{"formula": "C40 TiSi2", "case": "T/K = 600", "xc": "r2SCAN", "median free path of the heat carriers [nm]": 19, "median heat-carrier speed [km s⁻¹]": 4.3, "median lifetime of heat-carrying phonons [ps]": 4.2}